Computed values

| Formula | Symmetry | System | Theory | Remark | Result |
|---|---|---|---|---|---|
| C2/m β-Ga2O3 with 8.33% Nb-for-Ga substitution (3.2×10²¹ dopants per cm³) | - | periodic array of neutral dopants, site beside 6 O, at the undoped r2SCAN lattice, site symmetry m, no spin-orbit coupling | r²SCAN | not checked against measurements; dopant states pin the Fermi level, so the carrier count is an estimate | Fermi level above the conduction band edge 0.781 eV |
| orthorhombic Rh2Si(111) surface | Pnma | outer planes as cut: Si/Rh/Rh/Rh at depths of 0.0/0.6/0.8/1.0 Å, axes: 5.5 × 3.9 × 7.4 Å | optB88-vdW//rev-vdW-DF2 | not checked against measurements | surface energy (at mid-range chemical potentials) 2.51 J/m² |
| gaseous Co(CO)2(NO)(N2) | - | name: dicarbonyl(dinitrogen)(nitrosyl)cobalt | ωB97M-V//ωB97X-D3(BJ) | spin-contaminated | Co 3d share of the orbital emptied by vertical ionization 42 %; N 2p share of the orbital emptied by vertical ionization 28 %; O 2p share of the orbital emptied by vertical ionization 22 %; root-mean-square radius of the orbital emptied by vertical ionization 1.6 Å |
| InGaZnO4 in the amorphous state | - | Ga atom (bonded to 4 O; 2.92 Å from the defect) at an O vacancy holding one H (charge +1; as H on metal; the missing O was bonded to 2 Ga and 1 Zn; nearest metals Ga at 1.9 Å, Zn at 2.4 Å, Ga at 2.9 Å, Ga at 3.0 Å and In at 3.5 Å) | LAK on r2SCAN geometries | such values missed their lab check; a learned potential made the glass | quadrupole coupling C_Q of ⁷¹Ga 13.4 MHz |